Compound & Functional & Remark & Electron barrier [eV] & Hole barrier [eV] \\
\hline
LuNbO$_4$(010) [C2/c] covered by ZrN(100) [Fm$\bar{3}$m] & r²SCAN+rVV10 with HSE06 band edges & this method failed a lab check: a barrier's change between two metals on one substrate & 0.636 & 4.57 \\